Calculated properties

Calculations on ordered ZnS₀.₂₅Se₀.₅Te₀.₂₅ (space group Pm, No. 6) with DFT (PBE) yield a mean distance from the Zn site to its 4 nearest neighbours of 2.506 Å.

With DFT (PBEsol), we obtain for Zn2Cd2SeTe3 (space group C2) a mean distance from the Zn site to its 4 nearest neighbours of 2.587 Å.

Calculations on ZnGeO2 (space group Cm) with rev-vdW-DF2 yield a mean distance from the Zn site to its 4 nearest neighbours of 2.074 Å.